compound  symmetry  system  functional  remark  ⁸⁹Y principal hyperfine coupling constant (smallest in magnitude) [MHz]  intermediate-magnitude principal component of A(⁸⁹Y) [MHz]  ⁸⁹Y HFC principal value (largest in magnitude) [MHz]
cubic Y2O3  Ia-3  point defect Zr_Y, charge 0, spin 1/2, on the Y site with 6 O at a mean 2.28 Å, about C3 symmetry, nucleus: Y with 6 O at 2.24 to 2.34 Å, 3.81 Å from the atom with the most spin, mean of 3 alike  HSE  hardly checked against measurements for such a metal; the isotropic part lacks core polarization  0.06  -0.25  -3.40
anatase TiO2  -  (Y_Ti + N_O) complex, charge -1, spin 1/2, about C2v symmetry, nucleus: Y with 5 O at 2.12 to 2.24 Å and 1 N at 2.34 Å, part of the defect, 2.34 Å from the atom with the most spin  HSE  this charge is never the stable one; the isotropic part lacks core polarization  1.31  3.50  3.73